DFT results

Q: What does r2SCAN give for chalcopyrite MgN2Si (I-42d, tetragonal)?
A: The ρ_calc is 3.16 g/cm^3, the energy above the convex hull of competing phases is 33 meV per atom and the cohesive energy (E_coh) is 5.33 eV per atom.
Experiment gives MgN2Si (Pna21) a density of 3.12 g/cm³ (X-ray density, X-ray powder diffraction).

Task: estimate the r2SCAN result for CoCuF7Sr (C2/c, monoclinic).
Answer: ρ_calc 4.05 g/cm^3, energy above the convex hull of competing phases 23 meV per atom and cohesive energy (E_coh) 4.33 eV per atom

Task: estimate the r2SCAN result for ScZr3N5 (Cm).
Answer: ρ_calc 5.37 g/cm^3 and cohesive energy (E_coh) 6.84 eV per atom

Task: estimate the r2SCAN result for BaFe2OS2 (Pmmn).
Answer: ρ_calc 4.43 g/cm^3 and cohesive energy (E_coh) 4.85 eV per atom